amorphous oxide of In and Ga in the atomic ratio 1:5, O atom (bonded to 1 In and 2 Ga; 3.01 Å from the defect) at an O vacancy holding one H (charge +1; as H on metal; the missing O was bonded to 1 In and 3 Ga; nearest metals Ga at 2.0 Å, In at 2.3 Å, Ga at 2.4 Å, Ga at 2.9 Å and In at 3.6 Å)
functional: DFT (r2SCAN)
remark: such values missed their lab check; a learned potential made the glass
NQCC C_Q for ¹⁷O: 5.40 MHz
quadrupolar asymmetry parameter ηQ: 0.23

In2O3 in the amorphous state, O atom (bonded to 3 In; 2.79 Å from the defect) at interstitial H (charge -1; as a hydroxyl; nearest metals In at 2.6 Å, In at 2.7 Å, In at 2.7 Å, In at 3.2 Å and In at 3.2 Å)
functional: HSE06 on r2SCAN geometries
remark: such values missed their lab check; a learned potential made the glass; it may ionize in a larger cell; metals trap two of the electrons, and in HSE06 such forms are almost never as stable as charge +1; includes a lasting rearrangement of the glass
NQCC C_Q for ¹⁷O: 4.78 MHz

reduced-density amorphous InGaZnO4 (ρ = 5.24 g cm⁻³), O atom (bonded to 1 Ga and 2 Zn at 1.80 to 1.92 Å), defect-free, quenched sample 8
functional: LAK on r2SCAN geometries
remark: such values missed their lab check; a learned potential made the glass
NQCC C_Q for ¹⁷O: -4.05 MHz

amorphous In-Ga-Zn oxide (In:Ga:Zn = 2:1:2), O atom (bonded to 2 In, 1 Ga and 1 Zn; 3.23 Å from the defect) at interstitial H (charge +1; as a hydroxyl; nearest metals In at 2.5 Å, Zn at 2.7 Å, In at 2.8 Å, Ga at 2.9 Å and In at 3.1 Å)
functional: HSE06 on r2SCAN geometries
remark: such values missed their lab check; a learned potential made the glass
NQCC C_Q for ¹⁷O: -2.33 MHz